First-principles data

Cs2PdH4 in P42/mnm, +3.6% uniaxial strain along [001], other dimensions held by optB88-vdW → energy difference ΔE with respect to the unstrained lattice 1.812 meV atom⁻¹, tension-positive uniaxial stress 0.670 GPa
Sb2AsS2 in C2/m, at 2 GPa by rVV10 → lowest Γ-point phonon frequency excluding acoustic modes (imaginary reported as negative) 33.47 cm⁻¹
HfPd2Al in P63/mmc by PET-MAD-S 1.6 (machine-learned potential) → Hill shear modulus 61.75 GPa, polycrystalline Young's modulus (Hill) 164.0 GPa, C11 250.5 GPa, C12 120.5 GPa, C13 103.1 GPa, C33 275.5 GPa
AuCu2In in I-4m2 by PET-OMat-S (machine-learned potential) → C11 118.7 GPa, C12 120.9 GPa, C13 93.63 GPa, C33 157.8 GPa, C44 34.07 GPa